Simulation summary

SnO2 (tin dioxide) (Pbcn, #60), (100) surface plane by r2SCAN+rVV10 -> surface energy 1.75 J/m2
In4CdCaSe4S4 (F-43m, #216) by r2SCAN+rVV10 -> density 4.90 g/cm³, cohesive energy 3.55 eV/atom
Sn3Mg5SrN8 (P1, #1) by DFT-r2SCAN -> density 4.32 g/cm³, energy above competing phases 111 meV/atom, cohesive energy 3.97 eV/atom
ZnV2TiC2 (P6_3/mmc, #194) by DFT-r2SCAN -> bulk modulus 183 GPa
HfSc2O5 (P-1, #2) by DFT-r2SCAN -> volume 11.6 Å³/atom
Co2Ni (P-3m1) by DFT-r2SCAN -> net magnetic moment 1.43 μB/atom
(105)-oriented Sr3ONF surface (Imm2, #44) by DFT-r2SCAN (remark: may be polar) -> surface energy 0.62 J/m2
MoO3 (I-42d), (001) surface by DFT-r2SCAN -> ionization energy 8.29 eV; vs experiment: MoO3 (Pnma): ionisation energy 9.5 eV
Ni3Fe (Cmmm, #65) by DFT-r2SCAN -> shear modulus 98 GPa, Young's modulus 254 GPa
Pd3Te (Cmcm) by DFT-r2SCAN -> volume 17.4 Å³/atom
SrBa3C6 (Cm, #8) by DFT-HSE06 -> computed band gap 1.13 eV
Hf10B5Se6 (P-3m1), (0001) surface by DFT-r2SCAN -> work function 5.79 eV
BeNi6Nb (Pm-3m, #221) by DFT-r2SCAN -> volume 10.9 Å³/atom
CuAlS2 (copper aluminum disulfide) (P-4m2, #115) by DFT-r2SCAN -> density 3.50 g/cm³, energy above competing phases 13 meV/atom, cohesive energy 4.31 eV/atom; vs experiment: CuAlS2 (chalcopyrite, I-42d): density 3.47 g/cm³
Ba14AgTl6F46 (P-3, #147) by DFT-r2SCAN -> density 6.05 g/cm³, cohesive energy 4.62 eV/atom, states at Fermi level 0.136 per eV per atom
(010)-oriented PdZn15Te15 surface (Pmn2_1, #31) by DFT-r2SCAN -> surface energy 0.15 J/m2
Sn2MnO6 (P4_2/mnm, #136) by r2SCAN+U -> volume 11.1 Å³/atom
TaBiO5 (P-1, #2) by DFT-r2SCAN -> computed least direct gap 1.51 eV
(112)-oriented ZnRu2LaP surface (P4/nmm, #129) by DFT-r2SCAN -> work function 3.95 eV
Ga3Ru2Mn (C2, #5), neutral missing Mn atom, Mn-rich by DFT-r2SCAN -> formation energy 1.59 eV
Al8CO4N4 (P3) by DFT-HSE06 -> computed band gap 4.44 eV
AlMgTe2I (I-42d, #122), Ge substitutional on Al by the study of a defect in HSE06 (with r2SCAN+rVV10's lattice and size correction) -> Ge's donor level below the conduction-band bottom, by HSE06 1.47 eV, defect's acceptor level by HSE06, above the valence-band top 1.51 eV, defect's deepest level by HSE06, from the nearer band edge 1.16 eV
ScNiBa3SiO4 (P4/nmm, #129) by r2SCAN+rVV10 -> density 5.52 g/cm³, energy above competing phases 12 meV/atom, cohesive energy 5.77 eV/atom, states at Fermi level 0.11 per eV per atom
(001)-oriented CsTeO3F surface (P2_1/c, #14) by r2SCAN+rVV10 -> surface energy 0.19 J/m2